Calculated properties

PuO (plutonium oxide) [R-3m, No. 166], uniaxial strain ∥ [1-100]: +1.6% | DFT (PBEsol) | volume per atom 14.2 Å³ per atom
CoNiSi (cobalt nickel silicide) [Pnma, No. 62], P = 15 GPa | r2SCAN meta-GGA | volume per atom 9.9 Å³ per atom
intermetallic Ta4Re3 [I4/mmm, No. 139] | r2SCAN meta-GGA | volume per atom 16.5 Å³ per atom
NbRuO4 [Cmmm] | r2SCAN meta-GGA | volume per atom 11.2 Å³ per atom